Simulation summary

When a neutral silicon-site vacancy (V_Si) (site 1 of 2) in orthorhombic titanium silicide (Ti2Si3) [Fmmm, orthorhombic] (30-atom cell, Si-rich) is calculated with HSE06 hybrid DFT (remark: doubtful: it includes the strain energy of another functional's geometry), the formation energy is 2.07 eV.
When neutral antisite calcium on the yttrium sublattice (Ca_Y) in tetragonal Ca-Y-Pt compound CaYPt2 [P4/mmm, tetragonal] (32-atom cell, from the pure elements) is calculated with r2SCAN+SOC (remark: doubtful: it includes the strain energy of another functional's geometry), the formation energy is 0.87 eV.
We ran SevenNet-0 (machine-learned potential) on a neutral C vacancy (site 1 of 2) in Hf8C3N3S2 [P-3m1] (48-atom cell, from the pure elements) and found that its formation energy is 2.00 eV.
When a neutral Ca-on-Sn antisite (5-fold site) in Ca2Pt4AuSn3 [P-4m2] (30-atom cell, from the pure elements) is calculated with MS-B86bl (remark: doubtful: it includes the strain energy of another functional's geometry), the formation energy is 1.04 eV.
We ran r2SCAN meta-GGA on a neutral palladium-site vacancy (V_Pd) in monoclinic barium palladium antimonide (BaPdSb2) [P21/m, monoclinic] (32-atom cell, from the pure elements) and found that its formation energy is 1.37 eV.
When a neutral lithium-site vacancy (V_Li) in tetragonal lithium fluoride [I4/mmm, tetragonal] (under -1.6% of biaxial strain in the (001) plane, 32-atom cell, F-rich) is calculated with r2SCAN+D4 (remark: doubtful: it includes the strain energy of another functional's geometry), the formation energy is 1.01 eV.
We ran r2SCAN-L on a neutral selenium-site vacancy (V_Se) in rhombohedral La1 Se1 Sr1 Te1 [R3m, rhombohedral] (28-atom cell, from the pure elements) (remark: doubtful: it includes the strain energy of another functional's geometry) and found that its formation energy is 4.87 eV.
When neutral antisite nickel on the silicon sublattice (Ni_Si) (next to 3 Si and 4 Ti) in monoclinic titanium nickel silicide (TiNiSi4) [C2/m, monoclinic] (36-atom cell, from the pure elements) is calculated with r2SCAN meta-GGA, the formation energy is 0.56 eV.
When a neutral titanium-site vacancy (V_Ti) in tetragonal titanium niobium nitride (Ti4NbN4) [I4/m, tetragonal] (36-atom cell, from the pure elements) is calculated with DFT (PBEsol), the formation energy is 4.10 eV.
When a neutral rhenium-site vacancy (V_Re) (4-fold site) in monoclinic Mo2 Re2 S5 Te3 [Pm, monoclinic] (48-atom cell, from the pure elements) is calculated with HSE06 hybrid DFT (remark: doubtful: it includes the strain energy of another functional's geometry), the formation energy is 1.73 eV.
When neutral interstitial gold (Au_i) in triclinic Sr-Au-Zn compound SrAu10Zn2 [P-1, triclinic] (26-atom cell, from the pure elements) is calculated with DFT (PBEsol), the formation energy is 1.46 eV.
We ran r2SCAN meta-GGA on a neutral Al vacancy (site 1 of 3) in Y2RhAl8 [P4/mmm] (33-atom cell, from the pure elements) and found that its formation energy is 1.41 eV.
We ran DFT (PBEsol) on a neutral nitrogen-site vacancy (V_N) (site 1 of 3) in trigonal C1 N3 Nb4 Ta4 [P3m1, trigonal] (48-atom cell, from the pure elements) and found that its formation energy is 3.30 eV.
We ran PET-OMAD-S (machine-learned potential) on a neutral C interstitial in ScZr4Se8 [R-3m] (26-atom cell, from the pure elements) and found that its formation energy is 2.21 eV.
We ran SevenNet-0 (machine-learned potential) on a neutral oxygen-site vacancy (V_O) (6-fold site) in cubic calcium indium oxide (Ca6InO8) [Fm-3m, cubic] (30-atom cell, from the pure elements) and found that its formation energy is 2.71 eV.
We ran r2SCAN+SOC on neutral antisite strontium on the aluminum sublattice (Sr_Al) in tetragonal strontium lanthanum aluminum oxide (SrLa2AlO) [P4/mmm, tetragonal] (30-atom cell, from the pure elements) (remark: doubtful: it includes the strain energy of another functional's geometry) and found that its formation energy is 3.34 eV.
We ran MACE-MPA-0 (machine-learned potential) on a neutral ruthenium-site vacancy (V_Ru) (site 1 of 3) in tetragonal Ti-Ta-Nb-Ru compound Ti3Ta2NbRu6 [I4mm, tetragonal] (24-atom cell, from the pure elements) and found that its formation energy is 2.15 eV.
When neutral antisite cadmium on the zinc sublattice (Cd_Zn) (site 2 of 2) in monoclinic cadmium mercury zinc sulfide (CdHgZn2S4) [Pm, monoclinic] (32-atom cell, from the pure elements) is calculated with r2SCAN meta-GGA, the formation energy is 0.22 eV.
We ran SCAN on a neutral oxygen interstitial (O_i) in orthorhombic Al1 As2 Ga3 P2 [Amm2, orthorhombic] (32-atom cell, from the pure elements) (remark: doubtful: it includes the strain energy of another functional's geometry) and found that its formation energy is -2.23 eV.
We ran rev-vdW-DF2 on a neutral rhodium-site vacancy (V_Rh) in trigonal titanium rhodium arsenide (TiRhAs) [P31m, trigonal] (27-atom cell, from the pure elements) (remark: doubtful: it includes the strain energy of another functional's geometry) and found that its formation energy is 0.75 eV.
We ran AM05 on neutral antisite sodium on the copper sublattice (Na_Cu) in hexagonal sodium copper sulfide (NaCuS) [P63/mmc, hexagonal] (24-atom cell, from the pure elements) (remark: doubtful: it includes the strain energy of another functional's geometry) and found that its formation energy is -0.20 eV.
When a neutral Y vacancy (site 3 of 3) in Y3Sc2In2N7 [Imm2] (28-atom cell, from the pure elements) is calculated with r2SCAN meta-GGA, the formation energy is 9.25 eV.
We ran MS0 on neutral antisite aluminum on the hafnium sublattice (Al_Hf) in tetragonal Hf-Ni-Al compound HfNi4Al3 [P4/mmm, tetragonal] (32-atom cell, from the pure elements) (remark: doubtful: it includes the strain energy of another functional's geometry) and found that its formation energy is -0.13 eV.
We ran r2SCAN meta-GGA on a neutral zinc-site vacancy (V_Zn) (next to 4 Zn and 4 Zr) in cubic Zr-Au-Zn compound ZrAuZn2 [F-43m, cubic] (32-atom cell, from the pure elements) and found that its formation energy is -0.09 eV.
When a neutral oxygen interstitial (O_i) in trigonal Cd1 S7 Se1 Zn7 [P3m1, trigonal] (48-atom cell, from the pure elements) is calculated with r2SCAN meta-GGA, the formation energy is 0.01 eV.
We ran PET-OMat-S (machine-learned potential) on neutral antisite indium on the nickel sublattice (In_Ni) in cubic In-Ni-Sn compound InNiSn [F-43m, cubic] (24-atom cell, from the pure elements) and found that its formation energy is 1.82 eV.
When neutral antisite germanium on the titanium sublattice (Ge_Ti) (14-fold site) in orthorhombic Ge1 Si2 Ti5 [Fmmm, orthorhombic] (32-atom cell, from the pure elements) is calculated with DFT (PBEsol) (remark: doubtful: it relaxed to a cell whose proportions differ from the given one's by over 8%), the formation energy is 1.80 eV.
When a neutral oxygen-site vacancy (V_O) in orthorhombic potassium silver oxide (KAgO2) [Pmmm, orthorhombic] (32-atom cell, from the pure elements) is calculated with r2SCAN meta-GGA, the formation energy is 1.60 eV.
We ran DFT (PBEsol) on a neutral tellurium-site vacancy (V_Te) (site 2 of 8) in monoclinic cadmium mercury zinc telluride (CdHgZn6Te8) [Cm, monoclinic] (32-atom cell, from the pure elements) and found that its formation energy is 2.94 eV.
We ran r2SCAN+D3(BJ)-ATM on neutral antisite magnesium on the platinum sublattice (Mg_Pt) (next to 4 Mg and 8 Pt) in orthorhombic Mg-Pt compound MgPt3 [Cmmm, orthorhombic] (32-atom cell, Pt-rich) and found that its formation energy is 1.78 eV.
When a neutral niobium-site vacancy (V_Nb) in cubic Nb-Mo compound Nb3Mo5 [Im-3m, cubic] (32-atom cell, Nb-rich) is calculated with DFT (PBEsol), the formation energy is 4.62 eV.
When neutral antisite zirconium on the platinum sublattice (Zr_Pt) (next to 4 Pt, 7 Zn and 1 Zr) in monoclinic Zr-Pt-Zn compound ZrPt6Zn5 [C2/m, monoclinic] (36-atom cell, from the pure elements) is calculated with r2SCAN+SOC (remark: doubtful: it includes the strain energy of another functional's geometry), the formation energy is 0.92 eV.